First-principles data

LAK predicts that ZnHgSTe in P3m1 (remark: doubtful: it includes the strain energy of another functional's geometry) has an excess enthalpy over a mechanical mixture of P3m1 Zn₂STe and P3m1 Hg₂STe of -4.954 meV atom⁻¹.

Stillinger-Weber (force field) predicts that Zn3HgS2Te2 in P3m1 (remark: doubtful: the cell and its end members may not have kept one structure) has an excess enthalpy over a mechanical mixture of P3m1 Zn₂STe and P3m1 Hg₂STe of -0.825 meV atom⁻¹.